Computed values

conversion of adsorbed CH<sub>3</sub>C(O)O and adsorbed oxygen into adsorbed CH<sub>2</sub>C(O)O and adsorbed OH on Ru(10-11) by r²SCAN+rVV10//rev-vdW-DF2 (remark: not checked against measurements) → reaction energy for separately adsorbed reactants and products 0.27 eV
splitting of surface-bound HCOOH into surface-bound CHOH and O on the molybdenum (110) surface already carrying 2.3 cyclopentadienyl ligands per square nanometer, 1.75 nm² cell by optB88-vdW//rev-vdW-DF2 (remark: not checked against measurements) → reaction energy for separately adsorbed reactants and products -1.29 eV